CF<sub>2</sub> adsorbate on dimerized Si<sub>0.5</sub>Ge<sub>0.5</sub>(100), 2×1 reconstruction, every dimer atom carrying exactly one Cl (associative (non-dissociative) adsorption at 0.82 nm⁻²) was studied in rev-vdW-DF2//r²SCAN+rVV10 (remark: not checked against measurements; one random arrangement of the alloy; at best metastable, as a reacted form is lower in r2SCAN+rVV10), where its adsorption energy (negative if bound) equals -0.11 eV. Within rev-vdW-DF2//r²SCAN+rVV10, OH on the bare (101) surface of anatase TiO<sub>2</sub> (associative (non-dissociative) adsorption at 0.86 nm⁻²) (remark: not checked against measurements) is found to have an adsorption energy (negative if bound) of -1.00 eV. SiH<sub>3</sub>(NiPr<sub>2</sub>)/hydroxylated m-HfO<sub>2</sub>(-111), OH density 2.3 nm⁻² terminal and 2.3 nm⁻² bridging (associative (non-dissociative) adsorption at 0.76 nm⁻²) was studied in HSE06-D3//r²SCAN+rVV10 (remark: not checked against measurements), where its adsorption energy (negative if bound) equals -1.29 eV. adsorbed HF on Si(111):CH<sub>3</sub> with every surface Si site bearing one CH<sub>3</sub> (associative (non-dissociative) adsorption at 0.87 nm⁻²) was studied in RPA+rSE@PBEsol//r²SCAN+rVV10 (remark: not checked against measurements), where its adsorption energy (negative if bound) equals -0.12 eV. EtSH adsorbed on α-cristobalite SiO2(101) with 4.9 single silanols per nm² (associative (non-dissociative) adsorption at 0.61 nm⁻²) was studied in CCSD(T)-corrected RPA+rSE//r²SCAN+rVV10 (remark: this method missed its lab check), where its adsorption energy (negative if bound) equals -0.55 eV. H<sub>2</sub> on CH<sub>2</sub>CHCHCH<sub>2</sub>-precovered Ru(0001) (2.0 CH<sub>2</sub>CHCHCH<sub>2</sub>/nm²) (surface cell area 1.02 nm²) was studied in r²SCAN+rVV10//rev-vdW-DF2 (remark: the same calculation in rev-vdW-DF2 missed its lab check on clean surfaces; an adsorbed state may be short-lived), where its adsorption energy (negative if bound) equals -0.53 eV. H2O adsorbed on bare α-Al2O3(0001) (coverage 0.73 per nm², intact) was studied in RPA+rSE@PBEsol//r²SCAN+rVV10, where its adsorption energy (negative if bound) equals -1.36 eV. Within HSE06-D3//r²SCAN+rVV10, pyridine adsorbed on bare monoclinic ZrO2(-111) (associative (non-dissociative) adsorption at 0.75 nm⁻²) is found to have an adsorption energy (negative if bound) of -1.50 eV. Si2Cl6 adsorbed on amorphous Si3N4 with 4.3 NH2 and 4.3 NH per nm² (coverage 0.86 per nm², intact) was studied in rev-vdW-DF2//r²SCAN+rVV10 (remark: not checked against measurements; one small patch, and a learned potential made the glass; the surface is metastable, as it has a lower form), where its adsorption energy (negative if bound) equals -0.94 eV. Within r²SCAN+rVV10//rev-vdW-DF2, CH<sub>3</sub>NH<sub>2</sub>(ads) on Mo(321) (remark: the same calculation in rev-vdW-DF2 missed its lab check) is found to have an adsorption energy (negative if bound) of -1.49 eV and a formation energy (against CH4(g), NH3(g) and H2(g)) of -0.34 eV. GeEt4 adsorbed on bare Cu(111) (associative (non-dissociative) adsorption at 0.67 nm⁻²) was studied in r²SCAN+rVV10 (remark: this method missed its lab check), where its adsorption energy (negative if bound) equals -0.85 eV. Within r²SCAN+rVV10, HOAc on a clean GaAs(110) surface (associative (non-dissociative) adsorption at 0.74 nm⁻²) (remark: this method missed its lab check) is found to have an adsorption energy (negative if bound) of -1.10 eV. CH<sub>3</sub>CHO adsorbed on the Ni/Si-terminated NiSi(111) surface was studied in optB88-vdW//rev-vdW-DF2 (remark: the same calculation in rev-vdW-DF2 missed its lab check), where its adsorption energy (negative if bound) equals -2.07 eV and its formation energy (against CH4(g), H2O(g) and H2(g)) equals 0.42 eV. NF<sub>3</sub> on free-standing single-layer h-BN (associative (non-dissociative) adsorption at 0.74 nm⁻²) was studied in r²SCAN+rVV10 (remark: not checked against measurements), where its adsorption energy (negative if bound) equals -0.20 eV. Within r²SCAN+rVV10, the CHF<sub>3</sub> adsorption complex on O-terminated TiN(111), with the O overlayer continuing the N sublattice at 1 ML and one third of its atoms bonded to H (associative (non-dissociative) adsorption at 1.08 nm⁻²) (remark: not checked against measurements; an idealized termination) is found to have an adsorption energy (negative if bound) of -0.39 eV. Within vdW-DF2, (1,5-cyclooctadiene)(ethylcyclopentadienyl)iridium adsorbed on Ir(111), with a quarter layer of O in fcc hollows (2×2) (associative (non-dissociative) adsorption at 0.98 nm⁻²) (remark: not checked against measurements) is found to have an adsorption energy (negative if bound) of -1.00 eV. O<sub>3</sub> on CH<sub>2</sub>CHCH<sub>2</sub>-precovered Rh(111) (3.0 CH<sub>2</sub>CHCH<sub>2</sub>/nm²) (surface cell area 1.01 nm²) was studied in r²SCAN+rVV10//rev-vdW-DF2 (remark: the same calculation in rev-vdW-DF2 missed its lab check on clean surfaces; the energy of spin polarization is rev-vdW-DF2's; includes a transfer of charge that depends on the cell, and is probably overstated; an adsorbed state may be short-lived; only a state on top of the layer, and a chemisorbed one may have been missed; it may split as it lands; the slab's lower magnetic state isn't used), where its adsorption energy (negative if bound) equals -0.91 eV. Within ωB97M-V//r²SCAN+rVV10, TiCl<sub>4</sub> adsorbed on AlN(10-10) carrying a single OH on every top-layer Al and a single H on every top-layer N (associative (non-dissociative) adsorption at 1.08 nm⁻²) (remark: not checked against measurements; the surface is metastable, as it has a lower form) is found to have an adsorption energy (negative if bound) of -1.79 eV.